Simulation summary

Task: estimate the r2SCAN result for trigonal Ga6Nb12B5C [P-31m].
Answer: DOS within ~0.4 eV of EF 0.308 states/eV per atom

Task: estimate the r2SCAN result for neutral B_Mn in hexagonal MnTaB4 [P6/mmm] (48-atom supercell).
Answer: DOS within ~0.4 eV of EF 0.250 states/eV per atom, spin polarization near the Fermi level -5.84 % and largest single-site spin moment (m_max) 3.122 μ_B

Task: estimate the v2-sregTM result for a neutral N interstitial in Ga8N3P3Sb2 [Pm] (32-atom cell).
Answer: DOS within ~0.4 eV of EF 0.133 states/eV per atom

Q: What does LAK give for monoclinic Pt4WMo [C2/m]?
A: The DOS within ~0.4 eV of EF is 0.515 states/eV per atom.